According to HISS, a (010) film of MnIr5 (about 11 Å thick, with Pt for the outermost Ir) has a N(E) within ~0.2 eV of EF of 0.442 states/eV per atom, a spin polarization near the Fermi level of 7.43 % and a largest single-site spin moment (m_max) of 4.216 μ_B.
According to DFT (r2SCAN), Sc3Zr (P63/mmc, No. 194) has a calculated E_gap of 0.00 eV.
According to MACE-MPA-0 (machine-learned potential), Ba3Cu2O5 (Immm, No. 71) has an atomic volume of 16.8 Å³/atom.
According to DFT-PBEsol, the ZrGa2Al3 (0 0 1) surface (C2/c, No. 15) (thickness t = 3.9 Å) has a N(E) within ~0.2 eV of EF of 0.424 states/eV per atom.